compound; space group; case; method; remark; E_vac − E_CBM [eV]
AsP5; Cm; sheet, 3 layers; HSE06+D3; doubtful; 4.2
TlFeBr₄; Pnna; (001) slab, 15.2 Å film; GGA-PBEsol; not the ground state; 5.7
copper sulphate; P4̄2c; (101) slab, 11.8 Å film; HSE06 hybrid DFT; doubtful; 7.6
trigonal dilithium hexafluorozirconate; -; (112̄0) slab, 10.0 Å film; vdW-DF2; -; 3.1
Rb₂N₃I; P4/mbm; (100) slab, 6.2 Å film; r2SCAN meta-GGA; -; 1.0
beta-strontium carbodiimide; R3̄m; (112̄0) slab, 3.9 Å film; SG4; -; 1.6
AgCd₂AlSe₄; I4̄2m; (100) slab, 12.0 Å film; GGA-PBEsol; -; 4.9
HfSn2S6; C2/m; sheet, 2 layers; r2SCAN+D3(BJ); -; 5.6